Calculated properties

r²SCAN gives an O atom (bonded to 4 Zn; 2.80 Å from the defect) at interstitial H (charge +1; as a hydroxyl; nearest metals Zn at 2.3 Å, Zn at 2.5 Å, Zn at 2.5 Å, Zn at 2.5 Å and In at 2.6 Å) in amorphous In-Zn-O with In:Zn = 1:3 (remark: such values missed their lab check; a learned potential made the glass) a C_Q (e²qQ/h) of ¹⁷O of 1.77 MHz and an electric field gradient asymmetry parameter of 0.66.

HSE06 on r2SCAN geometries predicts that an O atom (bonded to 2 In and 2 Zn; 3.20 Å from the defect) at interstitial H (charge +1; as a hydroxyl; nearest metals Zn at 2.3 Å, Zn at 2.4 Å, In at 2.5 Å, Zn at 2.5 Å and Zn at 2.6 Å) in amorphous In-Zn-O with In:Zn = 1:2 (remark: such values missed their lab check; a learned potential made the glass) has a C_Q (e²qQ/h) of ¹⁷O of -1.85 MHz.

r²SCAN gives an O atom (bonded to 3 In and 1 Zn; 2.64 Å from the defect) at an O vacancy holding one H (charge +1; as H on metal; the missing O was bonded to 3 In and 1 Zn; nearest metals In at 2.1 Å, In at 2.2 Å, Zn at 2.2 Å, In at 2.4 Å and Ga at 2.9 Å) in non-crystalline In–Ga–Zn oxide with [In]:[Ga]:[Zn] = 3:1:1 (remark: such values missed their lab check; a learned potential made the glass) a C_Q (e²qQ/h) of ¹⁷O of 2.35 MHz and an electric field gradient asymmetry parameter of 0.59.

LAK on r2SCAN geometries gives an O atom (bonded to 1 In and 2 Ga; 3.90 Å from the defect) at an O vacancy (charge +2; the missing O was bonded to 2 In, 1 Ga and 1 Zn; nearest metals In at 2.3 Å, In at 2.3 Å, Ga at 2.3 Å, Zn at 2.4 Å and Ga at 3.6 Å) in amorphous In-Ga-Zn oxide (In:Ga:Zn = 3:2:1) (remark: such values missed their lab check; a learned potential made the glass; includes a lasting rearrangement of the glass) a C_Q (e²qQ/h) of ¹⁷O of 4.30 MHz.

r²SCAN predicts that an O atom (neighbours Zn at 1.93 Å (which has 3 O), Zn at 2.05 Å (5 O), Ga at 2.06 Å (5 O), In at 2.19 Å (5 O); 2.49 Å from the defect) at an O vacancy holding one H (charge +1; as H on metal; the missing O was bonded to 1 In, 1 Ga and 1 Zn; nearest metals Ga at 1.7 Å, Zn at 1.8 Å, In at 2.3 Å, Zn at 3.4 Å and In at 3.5 Å) in amorphous In-Ga-Zn oxide (In:Ga:Zn = 5:1:3) (remark: such values missed their lab check; a learned potential made the glass) has a C_Q (e²qQ/h) of ¹⁷O of 2.42 MHz and an electric field gradient asymmetry parameter of 0.46.

HSE06 on r2SCAN geometries gives an O atom (bonded to 3 Ga at 1.79 to 1.99 Å) (the higher in coupling of 2 such) in amorphous Ga2O3 (defect-free, quenched sample 6) (remark: such values missed their lab check; a learned potential made the glass) a C_Q (e²qQ/h) of ¹⁷O of 5.83 MHz.

HSE06 on r2SCAN geometries predicts that an O atom (bonded to 4 In at 2.16 to 2.27 Å) in amorphous In-Ga-O with In:Ga = 1:1 (pristine, quenched model 8) (remark: such values missed their lab check; a learned potential made the glass) has a C_Q (e²qQ/h) of ¹⁷O of 2.81 MHz.

r²SCAN gives an O atom (bonded to 1 In and 3 Ga; to 1 In and 2 Ga without the defect; 1.59 Å from the defect) at an O vacancy (charge +2; the missing O was bonded to 2 In and 2 Ga; nearest metals In at 1.8 Å, Ga at 2.1 Å, In at 2.2 Å, Ga at 2.6 Å and Ga at 3.4 Å) in amorphous In-Ga-O with In:Ga = 2:1 (remark: such values missed their lab check; a learned potential made the glass; includes a lasting rearrangement of the glass; the sign means little, as η is near 1) a C_Q (e²qQ/h) of ¹⁷O of 3.90 MHz and an electric field gradient asymmetry parameter of 0.93.

HSE06 on r2SCAN geometries predicts that an O atom (bonded to 1 In, 1 Ga and 2 Zn at 1.85 to 2.41 Å) in non-crystalline In–Ga–Zn oxide with [In]:[Ga]:[Zn] = 1:4:1 (pristine, quenched model 4) (remark: such values missed their lab check; a learned potential made the glass) has a C_Q (e²qQ/h) of ¹⁷O of 3.49 MHz.

LAK on r2SCAN geometries gives an O atom (bonded to 3 In and 1 Zn; 3.63 Å from the defect) at interstitial H (charge +1; as a hydroxyl; nearest metals Zn at 2.5 Å, In at 2.7 Å, Zn at 2.7 Å, In at 2.8 Å and In at 3.5 Å) in non-crystalline In–Ga–Zn oxide with [In]:[Ga]:[Zn] = 2:1:2 (remark: such values missed their lab check; a learned potential made the glass; includes a lasting rearrangement of the glass) a C_Q (e²qQ/h) of ¹⁷O of 2.48 MHz.

r²SCAN gives an O atom (bonded to 1 In and 2 Ga at 1.82 to 2.10 Å) in amorphous In-Ga-Zn oxide (In:Ga:Zn = 2:3:1) (defect-free, quenched sample 7) (remark: such values missed their lab check; a learned potential made the glass) a C_Q (e²qQ/h) of ¹⁷O of 5.16 MHz and an electric field gradient asymmetry parameter of 0.45.

LAK on r2SCAN geometries gives an O atom (bonded to 3 In and 1 Ga; 3.92 Å from the defect) at an O vacancy (charge +2; the missing O was bonded to 2 In and 1 Zn; nearest metals Zn at 1.9 Å, In at 1.9 Å, In at 2.3 Å, In at 3.1 Å and In at 3.2 Å) in non-crystalline In–Ga–Zn oxide with [In]:[Ga]:[Zn] = 4:1:1 (remark: such values missed their lab check; a learned potential made the glass) a C_Q (e²qQ/h) of ¹⁷O of 1.59 MHz.

HSE06 on r2SCAN geometries gives an O atom (bonded to 1 In and 2 Ga at 1.87 to 2.05 Å) in amorphous In-Ga-O with In:Ga = 1:2 (pristine, quenched model 7) (remark: such values missed their lab check; a learned potential made the glass) a C_Q (e²qQ/h) of ¹⁷O of 4.97 MHz.

r²SCAN gives an O atom (bonded to 2 In and 2 Zn; 2.87 Å from the defect) at an O vacancy holding one H (charge -1; as H on metal; the missing O was bonded to 3 In; nearest metals In at 1.9 Å, In at 2.2 Å, In at 2.2 Å, Zn at 3.5 Å and Zn at 3.5 Å) in non-crystalline In–Ga–Zn oxide with [In]:[Ga]:[Zn] = 3:1:2 (remark: such values missed their lab check; a learned potential made the glass; it may ionize in a larger cell; metals trap two of the electrons, and in HSE06 such forms are almost never as stable as charge +1; includes a lasting rearrangement of the glass) a C_Q (e²qQ/h) of ¹⁷O of 1.63 MHz and an electric field gradient asymmetry parameter of 0.54.

r²SCAN predicts that an O atom (bonded to 1 In and 3 Zn; 3.98 Å from the defect) at an O vacancy holding one H (charge -1; as H on metal; the missing O was bonded to 4 Zn; nearest metals Zn at 1.8 Å, Zn at 1.9 Å, Zn at 2.1 Å, Zn at 2.1 Å and Ga at 3.5 Å) in amorphous In-Ga-Zn oxide (In:Ga:Zn = 5:1:6) (remark: such values missed their lab check; a learned potential made the glass; it may ionize in a larger cell; metals trap two of the electrons, and in HSE06 such forms are almost never as stable as charge +1; the sign means little, as η is near 1) has a C_Q (e²qQ/h) of ¹⁷O of 2.45 MHz and an electric field gradient asymmetry parameter of 0.92.

LAK on r2SCAN geometries predicts that an O atom (bonded to 4 In; 2.84 Å from the defect) at interstitial H (charge +1; as a hydroxyl; nearest metals In at 2.6 Å, In at 2.6 Å, In at 2.6 Å, In at 2.8 Å and In at 3.4 Å) in amorphous In-Zn-O with In:Zn = 5:1 (remark: such values missed their lab check; a learned potential made the glass; the sign means little, as η is near 1) has a C_Q (e²qQ/h) of ¹⁷O of -2.56 MHz.

HSE06 on r2SCAN geometries predicts that an O atom (bonded to 4 In at 2.08 to 2.59 Å) in amorphous In-Zn-O with In:Zn = 1:1 (pristine, quenched model 5) (remark: such values missed their lab check; a learned potential made the glass) has a C_Q (e²qQ/h) of ¹⁷O of 2.86 MHz.

HSE06 on r2SCAN geometries gives an O atom (bonded to 3 In and 1 Ga; 3.99 Å from the defect) at an O vacancy with one H 2.1 Å away (charge -1; as H on metal; the missing O was bonded to 3 In and 1 Zn; the metals nearest to the vacant site are In at 1.6 Å, In at 1.8 Å, Zn at 2.4 Å, In at 2.8 Å and In at 3.5 Å) in non-crystalline In–Ga–Zn oxide with [In]:[Ga]:[Zn] = 10:1:1 (remark: such values missed their lab check; a learned potential made the glass; it may ionize in a larger cell; metals trap two of the electrons, and in HSE06 such forms are almost never as stable as charge +1) a C_Q (e²qQ/h) of ¹⁷O of -2.64 MHz.

HSE06 on r2SCAN geometries predicts that an O atom (bonded to 1 In, 1 Ga and 1 Zn; to 1 In, 1 Ga and 2 Zn without the defect; 3.34 Å from the defect) at an O vacancy with one H 2.2 Å away (charge -1; as H on metal; the missing O was bonded to 1 In, 1 Ga and 2 Zn; the metals nearest to the vacant site are Ga at 1.7 Å, Zn at 1.8 Å, Zn at 2.3 Å, In at 2.4 Å and Zn at 2.9 Å) in a-InGaZnO4 (cooling rate 3 K/ps) (remark: such values missed their lab check; a learned potential made the glass; metals trap two of the electrons, and in HSE06 such forms are almost never as stable as charge +1) has a C_Q (e²qQ/h) of ¹⁷O of 4.67 MHz.

HSE06 on r2SCAN geometries gives an O atom (bonded to 2 Ga and 1 Zn; 1.89 Å from the defect) at interstitial H (charge +1; as a hydroxyl; nearest metals Ga at 2.4 Å, Ga at 2.4 Å, Ga at 2.5 Å, Ga at 2.9 Å and Zn at 3.1 Å) in amorphous Ga-Zn-O with Ga:Zn = 5:1 (remark: such values missed their lab check; a learned potential made the glass) a C_Q (e²qQ/h) of ¹⁷O of -5.08 MHz.

HSE06 on r2SCAN geometries gives an O atom (bonded to 4 In at 2.16 to 2.23 Å) (the lower in coupling of 2 such) in In2O3 in the amorphous phase (pristine, quenched model 7) (remark: such values missed their lab check; a learned potential made the glass) a C_Q (e²qQ/h) of ¹⁷O of 1.79 MHz.

HSE06 on r2SCAN geometries predicts that an O atom (bonded to 2 In and 1 Ga; 3.27 Å from the defect) at an O vacancy (charge 0; the missing O was bonded to 3 In and 1 Ga; nearest metals In at 1.7 Å, In at 2.0 Å, Ga at 2.4 Å, In at 2.7 Å and In at 3.6 Å) in amorphous In-Ga-O with In:Ga = 3:1 (remark: such values missed their lab check; a learned potential made the glass) has a C_Q (e²qQ/h) of ¹⁷O of 4.48 MHz.

HSE06 on r2SCAN geometries predicts that an O atom (bonded to 4 In; 3.53 Å from the defect) at an O vacancy holding one H (charge -1; as H on metal; the missing O was bonded to 4 In; nearest metals In at 1.7 Å, In at 2.4 Å, In at 2.5 Å, In at 2.5 Å and Zn at 2.8 Å) in amorphous In-Zn-O with In:Zn = 2:1 (remark: such values missed their lab check; a learned potential made the glass; it may ionize in a larger cell; metals trap two of the electrons, and in HSE06 such forms are almost never as stable as charge +1; includes a lasting rearrangement of the glass; the sign means little, as η is near 1) has a C_Q (e²qQ/h) of ¹⁷O of 2.83 MHz.

HSE06 on r2SCAN geometries gives an O atom (bonded to 2 Ga and 1 Zn; 1.82 Å from the defect) at interstitial H (charge -1; as a hydroxyl; nearest metals Ga at 2.4 Å, Ga at 2.6 Å, Ga at 2.6 Å, Zn at 2.7 Å and Zn at 2.8 Å) in non-crystalline In–Ga–Zn oxide with [In]:[Ga]:[Zn] = 1:1:4 (remark: such values missed their lab check; a learned potential made the glass; it may ionize in a larger cell; metals trap two of the electrons, and in HSE06 such forms are almost never as stable as charge +1; includes a lasting rearrangement of the glass) a C_Q (e²qQ/h) of ¹⁷O of 4.80 MHz.

r²SCAN predicts that an O atom (bonded to 4 Zn; 2.50 Å from the defect) at an O vacancy with one H 4.0 Å away (charge -1; as H on metal; the missing O was bonded to 4 Zn; the metals nearest to the vacant site are In at 1.9 Å, Zn at 2.0 Å, Zn at 2.0 Å, Zn at 2.0 Å and In at 3.2 Å) in amorphous In-Zn oxide (In:Zn = 1:5) (remark: such values missed their lab check; a learned potential made the glass; it may ionize in a larger cell; metals trap two of the electrons, and in HSE06 such forms are almost never as stable as charge +1; the sign means little, as η is near 1) has a C_Q (e²qQ/h) of ¹⁷O of 2.75 MHz and an electric field gradient asymmetry parameter of 0.95.

HSE06 on r2SCAN geometries gives an O atom (neighbours Ga at 1.86 Å (which has 4 O), Ga at 1.87 Å (4 O), Zn at 1.98 Å (4 O); 2.4 Å from the defect) at an O vacancy (charge +2; the missing O was bonded to 2 Ga and 1 Zn; nearest metals Zn at 1.7 Å, Ga at 2.2 Å, Ga at 2.6 Å, Ga at 3.1 Å and Zn at 3.1 Å) in amorphous Ga-Zn-O with Ga:Zn = 2:1 (remark: such values missed their lab check; a learned potential made the glass; includes a lasting rearrangement of the glass) a C_Q (e²qQ/h) of ¹⁷O of 5.84 MHz and an electric field gradient asymmetry parameter of 0.61.

LAK on r2SCAN geometries predicts that an O atom (bonded to 1 Ga and 2 Zn; 2.84 Å from the defect) at an O vacancy (charge 0; the missing O was bonded to 1 Ga and 3 Zn; nearest metals Zn at 1.6 Å, Ga at 1.6 Å, Zn at 1.8 Å, Ga at 3.0 Å and Zn at 3.0 Å) in amorphous Ga-Zn-O with Ga:Zn = 1:1 (remark: such values missed their lab check; a learned potential made the glass) has a C_Q (e²qQ/h) of ¹⁷O of 4.59 MHz.

r²SCAN gives an O atom (of a hydroxyl; neighbours Ga at 1.87 Å (which has 4 O), Ga at 2.06 Å (5 O); H at 0.972 Å; 0.97 Å from the defect) at interstitial H (charge +1; as a hydroxyl; nearest metals Ga at 2.4 Å, Ga at 2.5 Å, Ga at 2.6 Å, Ga at 2.8 Å and Ga at 3.1 Å) in amorphous In-Ga-O with In:Ga = 1:5 (remark: such values missed their lab check; a learned potential made the glass; includes a lasting rearrangement of the glass) a C_Q (e²qQ/h) of ¹⁷O of 6.99 MHz and an electric field gradient asymmetry parameter of 0.71.

r²SCAN predicts that an O atom (bonded to 2 Ga and 1 Zn at 1.84 to 1.98 Å) in non-crystalline In–Ga–Zn oxide with [In]:[Ga]:[Zn] = 2:1:3 (pristine, quenched model 3) (remark: such values missed their lab check; a learned potential made the glass) has a C_Q (e²qQ/h) of ¹⁷O of 4.88 MHz and an electric field gradient asymmetry parameter of 0.73.

r²SCAN gives an O atom (bonded to 2 Ga and 2 Zn at 1.84 to 2.18 Å) in amorphous In-Ga-Zn oxide (In:Ga:Zn = 1:2:1) (defect-free, quenched sample 8) (remark: such values missed their lab check; a learned potential made the glass; the sign means little, as η is near 1) a C_Q (e²qQ/h) of ¹⁷O of -2.10 MHz and an electric field gradient asymmetry parameter of 0.98.

HSE06 on r2SCAN geometries predicts that an O atom (bonded to 1 Ga and 2 Zn at 1.82 to 1.89 Å) in amorphous Ga-Zn oxide (Ga:Zn = 1:5) (defect-free, quenched sample 6) (remark: such values missed their lab check; a learned potential made the glass) has a C_Q (e²qQ/h) of ¹⁷O of 3.56 MHz.

HSE06 on r2SCAN geometries gives an O atom (bonded to 1 Ga and 3 Zn; 3.37 Å from the defect) at interstitial H (charge -1; as a hydroxyl; nearest metals Ga at 2.3 Å, Zn at 2.4 Å, Zn at 2.6 Å, Zn at 2.7 Å and Zn at 3.0 Å) in amorphous Ga-Zn-O with Ga:Zn = 1:2 (remark: such values missed their lab check; a learned potential made the glass; metals trap two of the electrons, and in HSE06 such forms are almost never as stable as charge +1; includes a lasting rearrangement of the glass) a C_Q (e²qQ/h) of ¹⁷O of -3.38 MHz.